Relaxed structures from a DFT study of the reaction BH3(g) → BH2* + H* (dissociative adsorption) at the two atoms of one dimer (bare Si and bare Si) on clean Si0.75Ge0.25(001)-2×1, strained to the lattice of Si (−1.0%)

They can include metastable forms and reference structures, such as a clean host or a free molecule. Learned potentials proposed many of the starting structures, and made any amorphous part.

A slab (BGe27H35Si85), relaxed in r2SCAN+rVV10 with the first 64 atoms held:
148
Lattice="15.3748 0 0 0 15.3748 0 0 0 25" pbc="T T F"
H 1.922 0.796 6.033
H 5.766 0.796 6.033
H 9.609 0.796 6.033
H 13.453 0.758 6
H 1.922 3.047 6.033
H 5.766 3.047 6.033
H 9.609 3.047 6.033
H 13.453 3.085 6
H 1.922 4.64 6.033
H 5.766 4.64 6.033
H 9.609 4.602 6
H 13.453 4.602 6
H 1.922 6.891 6.033
H 5.766 6.891 6.033
H 9.609 6.929 6
H 13.453 6.929 6
H 1.922 8.446 6
H 5.766 8.483 6.033
H 9.609 8.483 6.033
H 13.453 8.483 6.033
H 5.766 10.735 6.033
H 9.609 10.735 6.033
H 13.453 10.735 6.033
H 1.922 10.773 6
H 1.922 12.327 6.033
H 5.766 12.327 6.033
H 9.609 12.327 6.033
H 13.453 12.327 6.033
H 1.922 14.579 6.033
H 5.766 14.579 6.033
H 9.609 14.579 6.033
H 13.453 14.579 6.033
Si 1.922 1.922 7.009
Si 5.766 1.922 7.009
Si 9.609 1.922 7.009
Ge 13.453 1.922 7.009
Si 1.922 5.766 7.009
Si 5.766 5.766 7.009
Ge 9.609 5.766 7.009
Ge 13.453 5.766 7.009
Ge 1.922 9.609 7.009
Si 5.766 9.609 7.009
Si 9.609 9.609 7.009
Si 13.453 9.609 7.009
Si 1.922 13.453 7.009
Si 5.766 13.453 7.009
Si 9.609 13.453 7.009
Si 13.453 13.453 7.009
Si 0 1.922 8.391
Ge 3.844 1.922 8.391
Si 7.687 1.922 8.391
Si 11.531 1.922 8.391
Ge 0 5.766 8.391
Si 3.844 5.766 8.391
Si 7.687 5.766 8.391
Si 11.531 5.766 8.391
Si 0 9.609 8.391
Si 3.844 9.609 8.391
Si 7.687 9.609 8.391
Si 11.531 9.609 8.391
Ge 0 13.453 8.391
Ge 3.844 13.453 8.391
Si 7.687 13.453 8.391
Si 11.531 13.453 8.391
Si 7.626 3.844 9.742
Si 11.586 3.842 9.73
Si 3.878 7.69 9.744
Si 7.673 11.532 9.743
Si 11.554 11.531 9.731
Si 7.653 0.001 9.755
Si 15.342 0.026 9.781
Si 15.336 3.817 9.77
Si 3.855 3.866 9.778
Si 0.001 7.715 9.776
Ge 7.656 7.685 9.789
Ge 11.556 7.688 9.792
Si 3.855 11.51 9.771
Si 15.362 11.506 9.758
Ge 3.889 15.371 9.835
Ge 11.563 15.373 9.804
Ge 9.612 3.838 11.035
Si 1.951 7.696 11.046
Si 9.619 11.532 11.019
Si 1.896 0.01 11.081
Si 1.898 3.839 11.058
Si 9.604 7.69 11.125
Si 1.913 11.532 11.057
Si 9.564 15.37 11.082
Si 5.751 3.843 11.2
Si 13.447 3.813 11.198
Si 5.734 7.688 11.208
Ge 13.455 11.529 11.217
Ge 5.772 11.557 11.236
Si 13.485 0.008 11.263
Ge 13.499 7.715 11.291
Si 5.815 15.352 11.251
Si 1.908 1.924 12.402
Si 9.61 1.907 12.418
Si 1.907 5.77 12.379
Si 9.654 5.756 12.414
Si 1.922 9.612 12.394
Si 9.654 9.646 12.385
Si 9.603 13.433 12.374
Si 1.927 13.46 12.392
Si 13.408 1.93 12.637
Ge 5.717 5.766 12.65
Si 13.505 13.465 12.644
Ge 5.726 1.925 12.659
Ge 13.457 5.705 12.704
Ge 5.762 9.578 12.691
Si 13.453 9.649 12.727
Si 5.791 13.48 12.696
Si 3.692 1.822 13.948
Si 11.428 2.054 13.939
Si 3.688 5.878 13.944
Si 7.84 9.586 13.921
Si 0.113 9.734 13.943
Si 11.413 9.744 13.943
Si 0.115 13.331 13.928
Ge 11.474 13.349 13.934
Si 7.821 13.546 13.944
Si 3.749 13.602 13.911
Ge 7.782 1.771 14.001
Ge 0.044 2.03 13.966
Si 0.139 5.648 13.958
Si 11.402 5.63 13.968
Ge 7.799 5.816 13.956
Si 3.709 9.457 13.954
Si 10.558 0.024 14.676
Si 2.83 3.85 14.678
Si 0.984 7.696 14.676
Ge 2.881 11.541 14.734
Si 8.742 11.561 14.707
Si 0.971 15.351 14.699
Ge 8.754 3.799 14.882
Si 10.79 7.695 14.898
Si 8.443 7.735 15.194
Si 3.195 7.672 15.422
Si 0.585 11.537 15.43
Ge 3.258 0.003 15.541
Si 11.074 3.832 15.493
Si 0.633 3.871 15.457
Si 10.953 11.523 15.47
Si 8.355 15.302 15.451
H 10.981 7.713 16.496
B 9.609 7.722 16.85
H 9.598 6.679 17.438
H 9.62 8.762 17.443
